Simulation summary

orthorhombic zinc silicon nitride [Pna2₁], +5.4% shear strain between [100] and [010] by DD-RSH-CAM -> photon energy at which the absorption coefficient reaches 10 μm⁻¹ 6.678 eV, 589 nm reflectivity 11.97 %, refractive index at 589 nm 2.058, extinction coefficient at 589 nm 0.000, refractive index at 193 nm 2.535, extinction coefficient at 193 nm 0.125 [experimental value: ZnSiN2 (Pna21): refractive index = 2.205 (film, at 676.4 nm, along c, TE max guided mode, assumed to be n_z)]
Ca-Ni-Ga compound Ca₂Ni₃Ga [R3̄m] by SevenNet-l3i5 (machine-learned potential) -> B0 87 GPa
Al₃BP₃Sb [Amm2] by DFT (LDA) (remark: doubtful: it includes the strain energy of another functional's geometry) -> heat of formation -0.30 eV/atom
CuRuFeAl [F-43m] by MACE-MPA-0 (machine-learned potential) -> volume per atom 13.1 Å³/atom
Ti-Nb-Mo-Ni compound Ti₂Nb₂MoNi [P4mm], +3% biaxial strain in the (110) plane, other dimensions held by hybrid DFT (HSE06) -> computed VBM–CBM gap 0.00 eV
potassium scandium niobium oxide (KSc₂NbO₆) [R3] by TASK -> computed Eg (direct) 4.491 eV
lutetium copper oxide (LuCuO₃) [Pbcm] by DFT-PBEsol -> volume per atom 11.5 Å³/atom
Cu₂O₁₀P₂U [C2/m], +3% biaxial strain in the (010) plane, other dimensions held by DFT (r2SCAN) -> computed Eg (direct) 1.578 eV
molybdenum ditelluride (MoTe₂), 2D slab by rSCAN -> computed VBM–CBM gap 0.00 eV
BiC₂ZnZr₄ [P6̄m2], +2% biaxial strain in the (10-10) plane, other dimensions held by DFT-PBEsol -> electronic DOS in a window of about ±0.2 eV centered on the Fermi energy 0.599 states/eV per atom, E_strained − E_unstrained 10.24 meV/atom, mean in-plane stress (negative in compression) 4.957 GPa
ordered GaInSe₁.₅Te₁.₅ [P2/m] by r²SCAN+D3(BJ) -> volume per atom 26.9 Å³/atom
cesium hexachlorocerate(IV) (Cs₂CeCl₆) [Fm3̄m] by DFT-PBEsol (remark: doubtful) -> hole effective mass mh* harmonically averaged over directions 2.173 m_0
Ti-Ag-Al compound TiAg₂Al [Fm3̄m], on the lattice of TiCu2Al by SevenNet-0 (machine-learned potential) -> C11 226.4 GPa, C12 266.1 GPa, C44 55.49 GPa
Fe-Hg compound Fe₈Hg [I4/mmm] by PET-OMat-S (machine-learned potential) -> volume per atom 12.7 Å³/atom
Mo-Ni compound Mo₃Ni₅ [Pmm2] by WC (remark: doubtful: it includes the strain energy of another functional's geometry) -> heat of formation 0.04 eV/atom
Ca5MnSe6 [C2/m] by hybrid DFT (HSE06) -> volume per atom 25.3 Å³/atom